Computed values

At the DFT-PBEsol level, rhombohedral LiErSe$_{2}$ (R$\bar{3}$m, no. 166) shows a calculated density of 6.299 g cm⁻³, a mean nearest-neighbour distance of 2.791 Å, an a of 4.015 Å, a unit cell dimension c of 18.82 Å and an Er-site bond length averaged over the 6 nearest neighbours of 2.815 Å.